compound & space group & case & functional & remark & mass-weighted displacement ΔQ between the charge states (+3/+2) [amu^½ Å] & largest displacement of an atom between the charge states (+3/+2) [Å] \\
\hline
monoclinic HfO$_2$ & P2$_1$/c & pair made of a vacant oxygen site and oxygen-site carbon, 3-fold Hf-coordinated O site (mean distance 2.08 Å) and 3-fold Hf-coordinated O site (mean distance 2.08 Å), total magnetic moment 1 μB for q = +3 and 0 μB for q = +2, metastable configuration for q = +2 & r2SCAN meta-GGA & it has rearranged away from the named sites; one charge is never the lowest (negative U) & 3.62 & 0.20 \\